compound & case & method & remark & result \\
\hline
isolated neutral Sc–Pt diatomic system & energies in the center-of-mass system, collision at zero impact parameter, lowest state found & scalar-relativistic Hartree-Fock & not checked against measurements & minimum approach distance at an energy of 300 eV 0.856 Å; minimum approach distance at an energy of 1000 eV 0.633 Å; minimum approach distance at an energy of 3000 eV 0.450 Å \\
isolated neutral Si–Cs diatomic system & energies in the center-of-mass system, collision at zero impact parameter, lowest state found & scalar-relativistic PBE0 & not checked against measurements & minimum approach distance at an energy of 1000 eV 0.566 Å; minimum approach distance at an energy of 3000 eV 0.3789 Å \\
isolated neutral Li–Mo diatomic system & energies in the center-of-mass system, collision at zero impact parameter, lowest state found & scalar-relativistic CCSD(T) & not checked against measurements & minimum approach distance at an energy of 10 eV 1.242 Å; minimum approach distance at an energy of 30 eV 0.978 Å; minimum approach distance at an energy of 100 eV 0.711 Å; minimum approach distance at an energy of 300 eV 0.501 Å; minimum approach distance at an energy of 1000 eV 0.3165 Å; minimum approach distance at an energy of 3000 eV 0.1823 Å \\
isolated neutral Co–Cs diatomic system & energies in the center-of-mass system, collision at zero impact parameter, lowest state found & scalar-relativistic CCSD(T) & not checked against measurements & minimum approach distance at an energy of 10 eV 1.593 Å; minimum approach distance at an energy of 30 eV 1.353 Å; minimum approach distance at an energy of 100 eV 1.090 Å; minimum approach distance at an energy of 300 eV 0.866 Å; minimum approach distance at an energy of 1000 eV 0.629 Å; minimum approach distance at an energy of 3000 eV 0.452 Å \\
isolated neutral B–Xe diatomic system & energies in the center-of-mass system, collision at zero impact parameter, lowest state found & scalar-relativistic CCSD(T) & not checked against measurements & minimum approach distance at an energy of 3000 eV 0.2593 Å \\
isolated neutral B–Mn diatomic system & energies in the center-of-mass system, collision at zero impact parameter, lowest state found & scalar-relativistic r2SCAN & not checked against measurements & minimum approach distance at an energy of 1000 eV 0.3113 Å; minimum approach distance at an energy of 3000 eV 0.1898 Å \\
isolated neutral Be–B diatomic system & energies in the center-of-mass system, collision at zero impact parameter, lowest state found & scalar-relativistic Hartree-Fock & not checked against measurements & minimum approach distance at an energy of 1000 eV 0.145 Å; minimum approach distance at an energy of 3000 eV 0.0667 Å \\
an isolated pair of neutral Tc and Cs atoms & lowest electronic state found, head-on collision, by centre-of-mass energy & scalar-relativistic Hartree-Fock & not checked against measurements & minimum approach distance at an energy of 3 eV 2.391 Å; minimum approach distance at an energy of 10 eV 1.902 Å; minimum approach distance at an energy of 30 eV 1.577 Å; minimum approach distance at an energy of 100 eV 1.262 Å; minimum approach distance at an energy of 300 eV 0.987 Å; minimum approach distance at an energy of 1000 eV 0.719 Å \\
isolated neutral Na–Si diatomic system & energies in the center-of-mass system, collision at zero impact parameter, lowest state found & scalar-relativistic LDA & not checked against measurements & minimum approach distance at an energy of 1000 eV 0.3526 Å; minimum approach distance at an energy of 3000 eV 0.2169 Å \\
an isolated pair of neutral O and Hg atoms & lowest electronic state found, head-on collision, by centre-of-mass energy & scalar-relativistic MP2 & not checked against measurements & minimum approach distance at an energy of 1000 eV 0.4985 Å; minimum approach distance at an energy of 3000 eV 0.336 Å \\
isolated neutral H–As diatomic system & energies in the center-of-mass system, collision at zero impact parameter, lowest state found & scalar-relativistic MP2 & not checked against measurements & minimum approach distance at an energy of 1 eV 1.080 Å; minimum approach distance at an energy of 3 eV 1.010 Å; minimum approach distance at an energy of 10 eV 0.866 Å; minimum approach distance at an energy of 30 eV 0.681 Å; minimum approach distance at an energy of 100 eV 0.4544 Å; minimum approach distance at an energy of 300 eV 0.2919 Å \\
isolated neutral Ne–Ti diatomic system & energies in the center-of-mass system, collision at zero impact parameter, lowest state found & scalar-relativistic CCSD(T) & not checked against measurements & minimum approach distance at an energy of 1000 eV 0.3976 Å; minimum approach distance at an energy of 3000 eV 0.2442 Å \\
an isolated pair of neutral Mn and Nb atoms & lowest electronic state found, head-on collision, by centre-of-mass energy & scalar-relativistic MP2 & not checked against measurements & minimum approach distance at an energy of 100 eV 0.981 Å; minimum approach distance at an energy of 300 eV 0.792 Å; minimum approach distance at an energy of 1000 eV 0.590 Å; minimum approach distance at an energy of 3000 eV 0.409 Å \\
an isolated pair of neutral Mo and Cd atoms & lowest electronic state found, head-on collision, by centre-of-mass energy & scalar-relativistic LDA & not checked against measurements & minimum approach distance at an energy of 1000 eV 0.695 Å; minimum approach distance at an energy of 3000 eV 0.494 Å \\
isolated neutral P–Xe diatomic system & energies in the center-of-mass system, collision at zero impact parameter, lowest state found & scalar-relativistic PBE0 & not checked against measurements & minimum approach distance at an energy of 1 eV 2.661 Å; minimum approach distance at an energy of 3 eV 2.075 Å; minimum approach distance at an energy of 10 eV 1.737 Å; minimum approach distance at an energy of 30 eV 1.453 Å; minimum approach distance at an energy of 100 eV 1.126 Å; minimum approach distance at an energy of 300 eV 0.830 Å \\
isolated neutral Sb–Au diatomic system & energies in the center-of-mass system, collision at zero impact parameter, lowest state found & scalar-relativistic LDA & not checked against measurements & minimum approach distance at an energy of 1000 eV 0.765 Å; minimum approach distance at an energy of 3000 eV 0.563 Å \\
isolated neutral Ga–Pt diatomic system & energies in the center-of-mass system, collision at zero impact parameter, lowest state found & scalar-relativistic MP2 & not checked against measurements; lacks spin-orbit coupling, which matters here & minimum approach distance at an energy of 1 eV 1.720 Å; minimum approach distance at an energy of 3 eV 1.667 Å; minimum approach distance at an energy of 10 eV 1.544 Å; minimum approach distance at an energy of 30 eV 1.368 Å; minimum approach distance at an energy of 100 eV 1.131 Å \\
isolated neutral Fe–Pb diatomic system & energies in the center-of-mass system, collision at zero impact parameter, lowest state found & scalar-relativistic r2SCAN & not checked against measurements; lacks spin-orbit coupling, which matters here & minimum approach distance at an energy of 1 eV 1.955 Å; minimum approach distance at an energy of 3 eV 1.857 Å; minimum approach distance at an energy of 10 eV 1.660 Å; minimum approach distance at an energy of 30 eV 1.429 Å; minimum approach distance at an energy of 100 eV 1.150 Å \\
isolated neutral Y–Zr diatomic system & energies in the center-of-mass system, collision at zero impact parameter, lowest state found & scalar-relativistic CCSD(T) & not checked against measurements & minimum approach distance at an energy of 1 eV 1.970 Å; minimum approach distance at an energy of 3 eV 1.861 Å; minimum approach distance at an energy of 10 eV 1.672 Å; minimum approach distance at an energy of 30 eV 1.447 Å; minimum approach distance at an energy of 100 eV 1.166 Å; minimum approach distance at an energy of 300 eV 0.911 Å \\
isolated neutral Na–Bi diatomic system & energies in the center-of-mass system, collision at zero impact parameter, lowest state found & scalar-relativistic r2SCAN & not checked against measurements & minimum approach distance at an energy of 300 eV 0.798 Å; minimum approach distance at an energy of 1000 eV 0.556 Å; minimum approach distance at an energy of 3000 eV 0.3829 Å \\
isolated neutral H–Na diatomic system & energies in the center-of-mass system, collision at zero impact parameter, lowest state found & scalar-relativistic MP2 & not checked against measurements & minimum approach distance at an energy of 1000 eV 0.0944 Å \\
isolated neutral B–Ag diatomic system & energies in the center-of-mass system, collision at zero impact parameter, lowest state found & scalar-relativistic ωB97M-V & not checked against measurements & minimum approach distance at an energy of 1000 eV 0.3881 Å; minimum approach distance at an energy of 3000 eV 0.2471 Å \\
isolated neutral H–Al diatomic system & energies in the center-of-mass system, collision at zero impact parameter, lowest state found & scalar-relativistic r2SCAN & not checked against measurements & minimum approach distance at an energy of 1 eV 1.083 Å; minimum approach distance at an energy of 3 eV 1.004 Å; minimum approach distance at an energy of 10 eV 0.840 Å; minimum approach distance at an energy of 30 eV 0.622 Å; minimum approach distance at an energy of 100 eV 0.3639 Å; minimum approach distance at an energy of 300 eV 0.212 Å \\
isolated neutral Cu–As diatomic system & energies in the center-of-mass system, collision at zero impact parameter, lowest state found & scalar-relativistic ωB97M-V & not checked against measurements & minimum approach distance at an energy of 1000 eV 0.568 Å; minimum approach distance at an energy of 3000 eV 0.3961 Å \\